SrSi₃ (space group I4/mmm, tetragonal) was studied in r²SCAN, where its V/N equals 20.5 Å^3/atom.